Calculated properties

With RPBE ΔSCF on r²SCAN+rVV10 geometries, we obtain for an N atom (bonded to 2 N, and to Mo of the surface) of intact adsorbed benzotriazole on bare Mo(110) (coverage 0.89 per nm²) (remark: not checked against measurements) a core-level N 1s binding-energy shift (relative to N bonded to 2 N in gaseous benzotriazole, after adding the adsorbate-free surface's work function) of -2.45 eV. Calculations on a surface Ru atom (bonded to 9 Ru, and to O of the adsorbate; 0.1 Å above the adsorbate-free surface's top heavy atom) beside intact adsorbed SiMe3(OMe) on bare Ru(0001) surface (0.99 nm⁻² coverage) with PBEsol ΔSCF on r²SCAN+rVV10 geometries (remark: its lab check passed, but had no case like this) yield a core-level Ru 3d5/2 binding energy (from the Fermi level, calibrated to one measured line) of 279.80 eV and a core-level Ru 3d5/2 binding-energy shift (relative to the substrate's own line) of -0.20 eV. Calculations on the mean line of the regular Si atoms inside the Si in a stack of HfO₂/SiO₂/(001) Si heterostructure with HSE06 ΔSCF (remark: one small model of the interface) yield a core-level Si 2p binding energy (from the valence band maximum of Si, calibrated to one measured line) of 99.13 eV. With rev-vdW-DF2, we obtain for H₂ on the (111) surface of iridium a H-H bond length within the adsorbate of 0.75 Å. Calculations on GeH₄ adsorbate on a hydroxylated α-Al₂O₃(0001) surface with a bridging OH coverage of 15.3 per nm² (adsorbed as the whole molecule, 0.73 per square nanometre) with r²SCAN+rVV10 yield a net Bader charge on the adsorbate of 0.01 e and a vacuum level shift on adsorption of 0.09 eV. Calculations on a single Mn adatom on bare tetragonal W2N(001), of the β-Mo2N type with rev-vdW-DF2 (remark: the same calculation in r2SCAN+rVV10 missed its lab check on metal adatoms; the surface is metastable, as it has a lower form; one such structure, met by chance) yield an adsorption energy from the free atom, once it has entered or rearranged the surface of -3.888 eV. With DFT-r2SCAN, we obtain for an extra Al atom in amorphous HfO2 (charge +1, mean over cells) (remark: not checked against measurements; a learned potential made the glass; charge or spin leaves the guest in some cells; may be too low, as a lower state was found; a lower path may be missing) a barrier to migrate 10 Å from its lowest site of 3.76 eV. Calculations on the band of the wag of SiH2 bonded to two Si (mixed with the twist of SiH2 bonded to two Si; one mode per cell) at the reacting site after the step Si2H6(g) → Si2H5* + H* (at the two atoms of one dimer (bare Si and bare Si)) on (001) face of silicon (2×1 structure, rest of the surface covered with H) (supercell cross-section 2.4 nm²) with DFT-PBEsol (remark: not checked against measurements; the product may have lower forms) yield an infrared intensity (per cell, field normal to the surface) of 35 km/mol.